AM05 gives MgNaRbO₂ (space group C2/c) (-1.5% biaxial strain in the (001) plane) an E_strained − E_unstrained of 2.034 meV atom⁻¹ and a mean in-plane stress σ∥ (positive = tensile) of -1.405 GPa.
DFT-PBEsol gives Pb7Sn3 (space group C2/m) (+2% biaxial strain in the (001) plane, other dimensions held) (remark: doubtful) an E_strained − E_unstrained of 8.210 meV atom⁻¹.
DFT-PBEsol predicts that NbGaO₄ (space group F-43m) (+0.75% uniaxial strain along [110]) has an E_strained − E_unstrained of 0.223 meV atom⁻¹ and a stress along the uniaxial loading direction (positive for tension) of 0.383 GPa.
PET-OMat-S (machine-learned potential) gives Al2Tl2SSe3 (space group P3m1) (-3% biaxial strain in the (0001) plane) an E_strained − E_unstrained of 13.99 meV atom⁻¹ and a mean in-plane stress σ∥ (positive = tensile) of -3.293 GPa.